When HgMg2SeTe2 (C222) is calculated with MACE-MPA-0 (machine-learned potential), the volume is 28.9 Å³ per atom.
When tetragonal Pd2AgSb (No. 123) is calculated with DFT (r2SCAN), the lattice constant a is 4.631 Å, the lattice constant c is 3.220 Å, the density is 10.64 g/cm³ and the mean distance to the nearest neighbour is 2.820 Å.
We ran MS1 on tetragonal Ba2ZrGeO6 (No. 123) and found that its hole mass (harmonic mean over directions) is 1.491 m_e and its median energy of the optical transitions is 9.163 eV.
We ran DFT (PBEsol) on hexagonal SrPtPb (No. 187) and found that its volume is 26.3 Å³ per atom.